InGaAl4Sb4As2 (space group Cm, monoclinic) was studied in GGA-PBEsol, where its energy of mixing from InGaAl4Sb6 and InGaAl4As6 in the Cm structure equals 29.34 meV/atom.

InGaAl4Sb2As4 (space group Cm, monoclinic) was studied in PBEsol+D3 (remark: doubtful: it includes the strain energy of another functional's geometry), where its energy of mixing from InGaAl4Sb6 and InGaAl4As6 in the Cm structure equals 22.28 meV/atom.